DFT results

Mn3Fe3Co2Pd2 (P4mm)
functional: PET-OMat-S (machine-learned potential)
bulk modulus: 165 GPa

Ca$_{2}$Ag$_{3}$Ga (R$\bar{3}$m)
functional: DFT (PBEsol)
bulk modulus: 65 GPa

ScZr$_{8}$ (P6/mmm)
functional: DFT (PBEsol)
bulk modulus: 97 GPa

Ni3RhPt4 (I4/mmm)
functional: SevenNet-l3i5 (machine-learned potential)
bulk modulus: 234 GPa

RuSiO$_{4}$ (Cmmm)
functional: BEEF-vdW
bulk modulus: 249 GPa

Zr2V2SiGe (I4mm)
functional: PET-OMat-S (machine-learned potential)
bulk modulus: 148 GPa

TiNiCu$_{2}$ (P4/nmm)
functional: MACE-MPA-0 (machine-learned potential)
bulk modulus: 145 GPa

CuFeSb (P4/nmm)
functional: rVV10
bulk modulus: 95 GPa

Au$_{7}$Cu (Fmmm)
functional: r2SCAN meta-GGA
bulk modulus: 154 GPa

MnSeTe (P3m1)
functional: r2SCAN+rVV10
bulk modulus: 37 GPa

LiYbTe$_{2}$ (R$\bar{3}$m)
functional: DFT (PBEsol)
bulk modulus: 37 GPa

Hf$_{4}$MoS$_{8}$Te$_{2}$ (P3m1)
functional: r2SCAN+rVV10
bulk modulus: 36 GPa

Cr$_{2}$Ir$_{2}$Co$_{2}$GaSi (P$\bar{4}$m2)
functional: r2SCAN meta-GGA
bulk modulus: 233 GPa

Na$_{2}$Sn$_{2}$O$_{5}$ (C2/m)
functional: MACE-MPA-0 (machine-learned potential)
bulk modulus: 55 GPa

AgIn$_{3}$P$_{2}$Te$_{2}$ (P$\bar{4}$m2)
functional: SevenNet-l3i5 (machine-learned potential)
bulk modulus: 43 GPa

Pb$_{2}$Sn$_{3}$O$_{8}$ (C2/m)
functional: DFT (PBEsol)
bulk modulus: 80 GPa

Ba$_{6}$ZrO$_{8}$ (Fm$\bar{3}$m)
functional: r2SCAN meta-GGA
bulk modulus: 80 GPa

MnCo$_{2}$Al$_{4}$ (R$\bar{3}$m)
functional: PET-OMat-S (machine-learned potential)
bulk modulus: 139 GPa

Pd$_{3}$Sb (Pm$\bar{3}$m), using the Ni$_{3}$Sb cell parameters
functional: DFT (PBEsol)
bulk modulus: 548 GPa

SrCu2O4 (I41/a)
functional: SevenNet-0 (machine-learned potential)
bulk modulus: 107 GPa

CaIn$_{2}$Bi$_{2}$ (P6$_{3}$/mmc)
functional: HSE06 hybrid DFT
bulk modulus: 36 GPa

ScPtCuZn (F-43m)
functional: PET-OMat-S (machine-learned potential)
bulk modulus: 123 GPa

HfTiN (P4/nmm), using the HfCrN cell parameters
functional: r2SCAN meta-GGA
remark: doubtful
bulk modulus: 272 GPa

Pd2AgSn (P4/mmm)
functional: DFT (PBEsol)
bulk modulus: 146 GPa